crystal	symmetry	system	method	result
Co-Pd-Au-Cu compound CoPd2Au2Cu	No. 6	biaxially strained by -2% in the (001) plane	EAM (force field)	strain energy per atom 10.35 meV/atom; ⟨σ∥⟩ (tension positive) -5.960 GPa
GeSi4C4Sn	No. 156	(0001) biaxial strain, ε∥ = +1.5%, ε⊥ = 0	GFN1-xTB (tight binding)	D(E) averaged from about 0.2 eV below to about 0.2 eV above EF 0.325 states/eV per atom; strain energy per atom 6.980 meV/atom; ⟨σ∥⟩ (tension positive) 5.125 GPa
indium iron oxide InFeO3	No. 155	uniaxially strained by +3% along [0001]	GGA-PBE	calculated direct band gap 0.953 eV
BaGeCO	No. 156	at the lattice parameters of PbGeCO	GGA-PBE	D(E) averaged from about 0.2 eV below to about 0.2 eV above EF 1.001 states/eV per atom; average band velocity magnitude at EF 2.199 10⁵ m/s